Ga5AlN6 in P31m; HSE (remark: doubtful: it includes the strain energy of another functional's geometry); formation energy per atom -0.72 eV per atom
Pd3TeS3Se2 in P3m1; rVV10; formation energy per atom -0.28 eV per atom
ZrNiSi in P-62m; r²SCAN; formation energy per atom -0.86 eV per atom
BaSn2O3 in C2/c; LDA (remark: doubtful: it includes the strain energy of another functional's geometry); formation energy per atom -2.05 eV per atom